Calculated properties

* the gas-phase ion-pair formation e⁻ + iPr-fmd → (CH3)2CHNCH⁻ + NiPr⁺ (rearranged) + e⁻, parent molecule: the neutral radical of the N,N'-diisopropylformamidinato ligand: ωB97M-V//ωB97X-D3(BJ) (remark: not checked against measurements) thermochemical threshold energy at 0 K 9.38 eV
* amorphous GeS2, reaction Ge-S + H2O → Ge-OH + H-S of one molecule with one Ge-S bond, at one 2.22 Å bond picked as typical, with the attacked Ge bonded to 4 S, and the leaving S to 2 Ge at an angle of 100° to the bond: r²SCAN on r²SCAN+rVV10 geometries (remark: barely checked against measurements; a learned potential made the glass; probably about 0.2 eV too low, to judge by coupled cluster on molecules; a higher saddle may lie on the way) transition-state energy (relative to the free gas and the empty glass) 0.89 eV, activation barrier (from the molecule's lowest state beside the bond) 1.01 eV
* F on O's site in amorphous In-Ga-Zn oxide (In:Ga:Zn = 3:1:2), charge +1, as a fluoride ion, with F bonded to Zn at 2.09 Å, Zn at 2.13 Å, In at 2.16 Å: r2SCAN (remark: a learned potential made the glass) highest harmonic wavenumber of the defect's atoms, with the host held 359 cm-1, Bader charge of that F -0.79 e
* pristine TiN(100) against an amorphous SiO$_2$ surface carrying 4.1 OH groups per nm², initial uptake of tricarbonyl(trimethylenemethane)ruthenium after the inhibitor acetylacetone (enol) (100 Pa; a full layer wherever it stays), precursor partial pressure 10 Pa: transition-state theory on r²SCAN+rVV10 (no better than guessing on published processes) (remark: this method missed its lab check on sticking probabilities; first steps on ideal surfaces, not a film's selectivity; one patch of a glass that a learned potential made; the limits are for a further step that takes 1 s or no time; the reference surface relaxed to a lower form; the slab has a lower form; this approach missed its lab check on selectivity; uptake on TiN(100) may be too low) lower limit of log10 of the uptake rate on TiN(100) over that on SiO2 (250 °C) -25.7, lower limit of log10 of the uptake rate on TiN(100) over that on SiO2 (350 °C) -21.7, upper limit of log10 of the uptake rate on TiN(100) over that on SiO2 (250 °C) -24.2, upper limit of log10 of the uptake rate on TiN(100) over that on SiO2 (350 °C) -18.4
* gas-phase dissociative electron attachment e⁻ + ZrCl3(Me-amd) → ZrCl2(Me-amd) + Cl⁻, Me-amd: N,N'-dimethylacetamidinato: ωB97M-V//ωB97X-D3(BJ) (remark: not checked against measurements) thermochemical threshold energy at 0 K 1.15 eV
* gas-phase dissociative ionization e⁻ + GaCl2(SMe) → GaCl(SMe)⁺ + Cl + 2 e⁻: CCSD(T)//ωB97X-D3(BJ) (remark: not checked against measurements) thermochemical threshold energy at 0 K 11.64 eV
* InSb (space group F$\bar{4}$3m, cubic), C_Sb at the (111) intrinsic stacking fault, defect charge of -1: PBEsol on rescaled r²SCAN geometries (VASP) (remark: not checked against measurements; the reference site may not be converged; uncertain by about 0.005 eV from the potential step across the fault) segregation energy (on the site nearest the fault plane, negative if bound, from the side of the polar fault on which the guest's energy is lower) 0.055 eV, segregation energy (on the lowest site near the fault, negative if bound, from the side of the polar fault on which the guest's energy is lower) 0.026 eV
* the gas-phase dissociative ionization e⁻ + MoF4(OH) → MoF4⁺ + OH + 2 e⁻: PBE0-D3(BJ)//ωB97X-D3(BJ) (remark: not checked against measurements) thermochemical threshold energy at 0 K 12.75 eV
* single In atom on freestanding 1T-PtSe$_2$ monolayer with one Se vacancy in the top Se layer, saddle-point geometry for through-sheet diffusion: r²SCAN+rVV10 (remark: the highest hop lies on one face, not in the crossing) height above the sheet's mid-plane -2.20 Å, Bader charge of In 0.86 e, Hirshfeld moment of In 0.26 μB, net spin moment 1 μB, shortest In-Se distance 2.59 Å, shortest In-Pt distance 2.68 Å
* wurtzite-type Al$_{0.75}$Sc$_{0.25}$N with gadolinium substituted on 12.5% of the cation sites, zero stress, one Al$_{30}$Sc$_{12}$Gd$_6$N$_{48}$ special quasirandom structure (SQS), single-domain: r²SCAN+rVV10 (remark: not checked against measurements) piezoelectric constant e33 2.46 C/m², piezoelectric constant e31 -0.74 C/m², piezoelectric constant e15 -0.31 C/m², piezoelectric constant e31,f of a clamped film -2.21 C/m²
* clean RuAl(110), surface Ru atom (bonded to 6 Al and 4 Ru, and to C of the adsorbate; level with the adsorbate-free surface's top heavy atom) beside reacted hexafluorobutadiene (split into 3 × F (on Al and Ru) and C4F3 (on Al and Ru)), at a coverage of 1.00/nm²: PBEsol ΔSCF on r²SCAN+rVV10 geometries (remark: its lab check passed, but had no case like this; its calibration, in a metal, may not carry over; other products may be lower) core-level Ru 3d5/2 binding energy (from the Fermi level, calibrated to one measured line) 279.17 eV
* amorphous Al$_2$O$_3$ surface bearing 7.2 OH groups per nm², tricarbonyl(trimethylenemethane)ruthenium adsorbed, slab cell with a surface area of 1.11 nm²: r²SCAN+rVV10 (remark: one patch of a glass that a learned potential made; the slab has a lower form) shortest distance from the molecule's O to the surface's Al 2.36 Å, net Bader charge of the adsorbed molecule 0.01 e
* wurtzite AlN (space group P6$_3$mc, hexagonal), Al-site C, q = +1, n$_{def}$ = 1 × 10²⁰ cm⁻³, no scattering by free carriers: PBEsol (partly with r²SCAN force constants) + T-matrix and Boltzmann transport (remark: the same calculation in r2SCAN missed its lab check on dopants that give free carriers; the defect's scattering is probably a little low) mean phonon-defect scattering rate (2 THz) 0.10 ns⁻¹, mean phonon-defect scattering rate (3 THz) 0.69 ns⁻¹, mean phonon-defect scattering rate (4 THz) 2.8 ns⁻¹, mean phonon-defect scattering rate (6 THz) 22 ns⁻¹, mean phonon-defect scattering rate (8 THz) 78 ns⁻¹, mean phonon-defect scattering rate (12 THz) 130 ns⁻¹
* oxidation of the Ge–Si bond in the SiGe cluster model GeH$_3$-SiH$_3$ by HO$_2$⁻ in water, reactants plus 3 explicit H2O, etchant conc. 1 M, multistep oxidative route: ωB97M-V/C-PCM//B3LYP-D4 (remark: this method missed its lab check; the change with temperature is unreliable; ωB97M-V's barriers for Ge and SiGe are far above those from measured etch rates) log10 of the Eyring rate per bond in s⁻¹ (80 °C, 1 mol/L of etchant) 6.5
* the aqueous cleavage of the Si-O bond of Si(OSiH3)2(OH)-OSiH3 (a cluster model of SiO2) by HO2⁻ (keeping its O-O bond), 3 further explicit waters, etchant at 1 mol/L, associative path: r²SCAN-D4/SMD//B3LYP-D4 (remark: this method missed its lab check; the change with temperature is unreliable) log10 of the Eyring rate per bond in s⁻¹ (80 °C, 1 mol/L of etchant) 3.3
* Si(NH$_2$)$_3$-NHSiF$_3$ + H$_3$O⁺ acid hydrolysis reaction in water (Si–N cleavage, silicon nitride cluster model), plus 3 explicit H2O, etchant conc. 1 M, proceeding associatively: r²SCAN-D4/SMD//B3LYP-D4 (remark: this method missed its lab check; the change with temperature is unreliable; probably overstates the barrier, as another protonated group would leave first; ωB97M-V's Si-N barriers are far below those from measured etch rates) log10 of the Eyring rate per bond in s⁻¹ (80 °C, 1 mol/L of etchant) -2.0, log10 of the Eyring rate per bond in s⁻¹ (160 °C, 1 mol/L of etchant) 0.6